Calculated properties

TASK run on CH3Cl [Cmc21], at 1.5 GPa finished: theoretical direct gap E_g,dir = 7.587 eV